cubic AuHf3 in Pm-3n, cubic
functional: HSE
formation energy from the elements: -0.24 eV per atom

tetragonal Fe4Si3Zr in P4/mmm, tetragonal
functional: r2SCAN-L
formation energy from the elements: -0.33 eV per atom

KAlSi in P63/mmc
functional: DFT-LDA
formation energy from the elements: -0.06 eV per atom

WPtAg in P4/nmm
functional: vdW-DF3-opt1
formation energy from the elements: -0.13 eV per atom

orthorhombic PtRhTa in Imm2, orthorhombic
functional: HSE
remark: doubtful: it relaxed to a cell whose proportions differ from the given one's by over 8%
formation energy from the elements: -0.78 eV per atom

tetragonal NiSi2YZn in I-4m2, tetragonal
functional: optB86b-vdW
formation energy from the elements: -0.67 eV per atom

hexagonal N3Ta2Ti in P63/mmc, hexagonal
functional: r²SCAN
formation energy from the elements: -1.25 eV per atom

tetragonal Cs2MgSiTe4 in I-42m, tetragonal
functional: PET-OMat-S (machine-learned potential)
formation energy from the elements: -0.74 eV per atom

InGa3PSb3 in Pmm2
functional: HSE
formation energy from the elements: -0.26 eV per atom

trigonal MgPb7SSe7 in P3m1, trigonal
functional: GGA-PBEsol
formation energy from the elements: -0.49 eV per atom

triclinic CdMgS2 in P1, triclinic
functional: GGA-PBEsol
formation energy from the elements: -0.98 eV per atom

tetragonal GeS4Si3V4 in I-42m, tetragonal
functional: rVV10
formation energy from the elements: -0.46 eV per atom